Computed values

Q: What does DFT-r2SCAN give for cadmium sulfate (space group Cmcm)?
A: The temperature derivative of the energy gap at 300 K is -1.12 meV/K, the zero-point renormalization of the band gap is -523 meV, the band gap renormalization at 300 K is -744 meV, the ΔE_g (0 K → 300 K) is -221 meV and the mean ε_∞ is 2.80.

Q: What does DFT-r2SCAN give for ZrMo2O8 (space group C2/m)?
A: The electron-phonon contribution to the band gap temperature coefficient at 300 K (fixed lattice) is -0.68 meV/K, the electron-phonon zero-point renormalization of the band gap (fixed lattice) is -518 meV and the constant-volume vibrational band-gap renormalisation at 300 K is -637 meV.